DFT results

a-InGaZnO₄ at a low density of 5.53 g/cm³, In atom (neighbours O at 2.05, 2.11, 2.16, 2.18, 2.24 and 2.36 Å; nearest metal Zn at 2.98 Å; 4.3 Å from the defect) at interstitial H (charge 0; as H on metal; nearest metals Zn at 1.8 Å, Zn at 1.8 Å, Zn at 3.4 Å, Zn at 3.4 Å and Ga at 3.5 Å) / DFT-r2SCAN (remark: a learned potential made the glass; this method's Ga and In couplings were 30 to 70% too small in two measured radicals; the isotropic part lacks core polarization; this form is never the stable one in HSE06) / ¹¹⁵In isotropic hyperfine coupling constant: -21.1 MHz / ¹¹⁵In hyperfine coupling tensor principal component (smallest in magnitude): -18.2 MHz / ¹¹⁵In A-tensor principal value (middle by absolute value): -22.3 MHz / A_max(¹¹⁵In) (hyperfine principal value of largest magnitude): -22.8 MHz
a-In–Ga–Zn–O with cation ratio In:Ga:Zn = 1:3:2, metal with the most spin at an O vacancy (charge +1) / HSE06 on r2SCAN geometries (remark: not checked against measurements; a learned potential made the glass; this method's Ga and In couplings were 30 to 70% too small in two measured radicals; the isotropic part lacks core polarization; such forms are almost never the stable ones; some sites may ionize in a larger cell) / isotropic ¹¹⁵In hyperfine coupling (mean over 10 sites where that is In): 3609 MHz / A_iso(¹¹⁵In) (min. of 10 sites where that metal is In): 2573 MHz / ¹¹⁵In isotropic hyperfine parameter a_iso (upper end of the range over 10 sites where that metal is In): 5333 MHz / scatter (1σ) of the isotropic ¹¹⁵In hyperfine coupling (over 10 sites where that is In): 897 MHz / isotropic ¹¹⁵In hyperfine coupling (mean over the 5 sites where it's bonded to 4 O): 4067 MHz / isotropic ¹¹⁵In hyperfine coupling (mean over the 4 sites where it's bonded to 5 O): 3144 MHz
amorphous InZnO_x (In/Zn = 2/1), In atom (neighbours O at 2.13, 2.13, 2.14, 2.17 and 2.22 Å; nearest metal In at 3.19 Å; 2.17 Å from the defect) at an O vacancy (charge +1; the missing O was bonded to 3 In; nearest metals In at 1.9 Å, In at 2.1 Å, In at 2.2 Å, Zn at 3.5 Å and Zn at 3.6 Å) / DFT-r2SCAN (remark: not checked against measurements; a learned potential made the glass; the structure isn't a minimum in HSE06; it may ionize in a larger cell; this method's Ga and In couplings were 30 to 70% too small in two measured radicals; the isotropic part lacks core polarization; this form is never the stable one in HSE06) / ¹¹⁵In isotropic hyperfine coupling constant: 295 MHz / ¹¹⁵In hyperfine coupling tensor principal component (smallest in magnitude): 283 MHz / ¹¹⁵In A-tensor principal value (middle by absolute value): 285 MHz / A_max(¹¹⁵In) (hyperfine principal value of largest magnitude): 317 MHz
amorphous In-Ga-Zn oxide (In:Ga:Zn = 3:1:2), In atom (neighbours O at 2.04, 2.07, 2.07, 2.19 and 2.39 Å; nearest metal Ga at 2.89 Å; 4.41 Å from the defect) at an O vacancy holding two H (charge +1; as two H on metals; the missing O was bonded to 2 In, 1 Ga and 1 Zn; nearest metals In at 2.1 Å, In at 2.1 Å, Ga at 2.3 Å, Zn at 2.8 Å and Ga at 3.3 Å) / LAK on r2SCAN geometries (remark: a learned potential made the glass; the isotropic part lacks core polarization; this form is never the stable one in HSE06) / ¹¹⁵In isotropic hyperfine coupling constant: 54.1 MHz / ¹¹⁵In hyperfine coupling tensor principal component (smallest in magnitude): 49.1 MHz / ¹¹⁵In A-tensor principal value (middle by absolute value): 49.5 MHz / A_max(¹¹⁵In) (hyperfine principal value of largest magnitude): 63.7 MHz
amorphous InZnO_x (In/Zn = 1/1), In atom (neighbours O at 2.15, 2.15, 2.20, 2.21, 2.28 and 2.32 Å; nearest metal Zn at 3.11 Å; 3.64 Å from the defect) at interstitial H (charge 0; as H on metal; nearest metals Zn at 1.7 Å, In at 2.1 Å, Zn at 2.4 Å, Zn at 2.9 Å and In at 3.0 Å) / HSE06 on r2SCAN geometries (remark: a learned potential made the glass; the structure isn't a minimum in HSE06; this method's Ga and In couplings were 30 to 70% too small in two measured radicals; the isotropic part lacks core polarization; this form is never the stable one in HSE06) / ¹¹⁵In isotropic hyperfine coupling constant: -30.0 MHz / ¹¹⁵In hyperfine coupling tensor principal component (smallest in magnitude): -29.5 MHz / ¹¹⁵In A-tensor principal value (middle by absolute value): -30.0 MHz / A_max(¹¹⁵In) (hyperfine principal value of largest magnitude): -30.4 MHz
a-In–Ga–Zn–O with cation ratio In:Ga:Zn = 1:3:6, In atom (neighbours O at 2.03, 2.11, 2.14, 2.19 and 2.41 Å; nearest metal Ga at 3.18 Å; 4.86 Å from the defect) at an O vacancy (charge +1; the missing O was bonded to 2 Ga and 2 Zn; nearest metals Ga at 1.8 Å, Zn at 2.2 Å, Zn at 2.4 Å, Ga at 3.0 Å and Zn at 3.1 Å) / HSE06 on r2SCAN geometries (remark: not checked against measurements; a learned potential made the glass; it may ionize in a larger cell; this method's Ga and In couplings were 30 to 70% too small in two measured radicals; the isotropic part lacks core polarization; this form is never the stable one in HSE06) / ¹¹⁵In isotropic hyperfine coupling constant: 156 MHz / ¹¹⁵In hyperfine coupling tensor principal component (smallest in magnitude): 154 MHz / ¹¹⁵In A-tensor principal value (middle by absolute value): 154 MHz / A_max(¹¹⁵In) (hyperfine principal value of largest magnitude): 162 MHz
amorphous InZnO_x (In/Zn = 1/3), In atom (neighbours O at 2.06, 2.08, 2.10, 2.19 and 2.27 Å; nearest metal Zn at 3.07 Å; 4.53 Å from the defect) at interstitial H (charge 0; as H on metal; nearest metals Zn at 1.7 Å, Zn at 2.1 Å, Zn at 2.8 Å, Zn at 3.0 Å and Zn at 3.1 Å) / DFT-r2SCAN (remark: a learned potential made the glass; the structure isn't a minimum in HSE06; this method's Ga and In couplings were 30 to 70% too small in two measured radicals; the isotropic part lacks core polarization; this form is never the stable one in HSE06) / ¹¹⁵In isotropic hyperfine coupling constant: -27.4 MHz / ¹¹⁵In hyperfine coupling tensor principal component (smallest in magnitude): -25.8 MHz / ¹¹⁵In A-tensor principal value (middle by absolute value): -28.2 MHz / A_max(¹¹⁵In) (hyperfine principal value of largest magnitude): -28.3 MHz
a-In–Ga–Zn–O with cation ratio In:Ga:Zn = 1:1:2, In atom (neighbours O at 2.11, 2.12, 2.17, 2.24 and 2.31 Å; nearest metal In at 3.27 Å; 2.46 Å from the defect) at an O vacancy (charge +1; the missing O was bonded to 2 In and 2 Zn; nearest metals Zn at 1.9 Å, In at 2.0 Å, In at 2.5 Å, Zn at 3.0 Å and Ga at 3.4 Å) / HSE06 on r2SCAN geometries (remark: not checked against measurements; a learned potential made the glass; this method's Ga and In couplings were 30 to 70% too small in two measured radicals; the isotropic part lacks core polarization; this form is never the stable one in HSE06) / ¹¹⁵In isotropic hyperfine coupling constant: 133 MHz / ¹¹⁵In hyperfine coupling tensor principal component (smallest in magnitude): 124 MHz / ¹¹⁵In A-tensor principal value (middle by absolute value): 125 MHz / A_max(¹¹⁵In) (hyperfine principal value of largest magnitude): 149 MHz